Computed values

Task: estimate the PBE result for the (110) facet of fct FePt (3.8 Å thick film) (remark: doubtful: it includes the strain energy of another functional's geometry).
Answer: E<sub>surf</sub> 2.1 J/m2

Q: What does PET-OMAD-S (machine-learned potential) give for the (10-10) surface of MgTe in P6422 (6.5 Å film)?
A: The E<sub>surf</sub> is 0.4 J/m2.

Task: estimate the WC result for the (010) surface of HfZrO4 in Cmmm (10.4 Å film) (remark: doubtful: it includes the strain energy of another functional's geometry).
Answer: E<sub>surf</sub> 1.2 J/m2

Experiment gives W (Im-3m) a mean surface energy of 3 J/m².
Task: estimate the WC result for the (111) facet of W in Im-3m (10.9 Å thick film) (remark: doubtful: it includes the strain energy of another functional's geometry).
Answer: E<sub>surf</sub> 3.8 J/m2

Experiment gives Co (β (HCP), P63/mmc) a mean surface energy of 2.1 J/m².
Q: What does LDA (VWN) give for the (0001) facet of hcp Co in P6<sub>3</sub>/mmc (12.1 Å thick film) (remark: doubtful: it includes the strain energy of another functional's geometry)?
A: The E<sub>surf</sub> is 2.7 J/m2.

Task: estimate the PBEsol result for the (010) facet of MoWGeSi<sub>3</sub> in Amm2 (6.8 Å thick film).
Answer: E<sub>surf</sub> 2.3 J/m2

Task: estimate the r2SCAN result for the (111) facet of CaF2-type CoSi<sub>2</sub> (9.2 Å thick film).
Answer: E<sub>surf</sub> 1.7 J/m2

Q: What does PET-OMAD-S (machine-learned potential) give for the (001) facet of Mo<sub>2</sub>W in I4/mmm (9.4 Å thick film)?
A: The E<sub>surf</sub> is 3.6 J/m2.

Task: estimate the revPBE result for the (110) facet of Pd<sub>2</sub>CoMn in Pmmm (4.4 Å thick film) (remark: doubtful: it includes the strain energy of another functional's geometry).
Answer: E<sub>surf</sub> 1.3 J/m2

Q: What does r2SCAN give for the (100) surface of ε-Cu3Sn in Pmmn (8.5 Å film)?
A: The E<sub>surf</sub> is 1.0 J/m2.

Task: estimate the PET-OMat-S (machine-learned potential) result for the (100) facet of AlNaGe in P4/nmm (6.3 Å thick film).
Answer: E<sub>surf</sub> 0.6 J/m2

Task: estimate the PET-OMat-S (machine-learned potential) result for the (010) facet of orthorhombic CrAs (5.4 Å thick film).
Answer: E<sub>surf</sub> 1.4 J/m2